DFT results

Crystal	Symmetry	System	Theory	Result	experiment
Ba3Pt3F16 (barium platinum fluoride)	P-1, #2	-	r²SCAN	density 6.49 g/cm³; energy above competing phases 33 meV/atom; cohesive energy 4.38 eV/atom	-
Sc3SnB4	R-3m	no spin	PBE	density 4.67 g/cm³; cohesive energy 5.82 eV/atom; states at Fermi level 0.49 per eV per atom	-
calcium dicarbide	I4/mmm, #139	-	r²SCAN	density 2.23 g/cm³; cohesive energy 5.91 eV/atom	density = 2.2 g/cm³ (tetragonal)
Mn-Rh compound Mn7Rh3	Cmmm, #65	-	r²SCAN	density 8.23 g/cm³; energy above competing phases -3 meV/atom; cohesive energy 4.26 eV/atom; states at Fermi level 0.36 per eV per atom	-
CuMoO4	P42/m	-	r²SCAN	density 2.71 g/cm³; energy above competing phases 70 meV/atom; cohesive energy 5.06 eV/atom	-
LiMn2VO6 (lithium manganese vanadium oxide)	R3, #146	-	r2SCAN+U	density 4.65 g/cm³; energy above competing phases 78 meV/atom	-
SiN	P-3m1	-	r²SCAN	density 2.77 g/cm³; energy above competing phases 320 meV/atom; cohesive energy 5.53 eV/atom	SiN (phase not stated): density = 3.17 g/cm³ (silicocyanogen, (Si2N2)x)
LuIr2Si (lutetium iridium silicide)	R-3m, #166	-	PBE	density 14.71 g/cm³; energy above competing phases 15 meV/atom; cohesive energy 6.80 eV/atom; states at Fermi level 0.44 per eV per atom	-